{"formula": "five-coordinate site of CrF3(01-12)", "case": "vacancy left by removing a top Cr atom (originally bonded to 5 F) and 3 F, periodic surface cell, 1.27 nm² in area", "xc": "HSE06-D3(BJ)//r2SCAN+rVV10", "remark": "not checked against measurements; includes a rearrangement of the surface", "change in energy once the other metal atoms can change sites [eV]": -0.53}